Computed values

Calculations on HfCl4 adsorbed on alpha-cristobalite SiO2(101) with 4.9 surface Si-H sites/nm² (surface cell area 1.63 nm², p = 10 Pa) with transition-state theory on ωB97M-V//r2SCAN+rVV10 (remark: not checked against measurements) yield a log10 of the equilibrium fractional coverage by the intact molecule at 250 °C, ignoring reactions of -8.8.